DFT results

Sc2HfFe9 intermetallic [R-3m, no. 166], neutral Fe on the Sc site (Fe_Sc), 36-atom cell, from the pure elements / MACE-MPA-0 (machine-learned potential) / formation energy: 1.5 eV
CrMoC [Ima2] / r2SCAN / electronic density of states near the Fermi level (within about 0.4 eV): 0.746 states/eV per atom / E_mix (ref. Cr2C and Mo2C, both I4/mcm): 66.46 meV atom⁻¹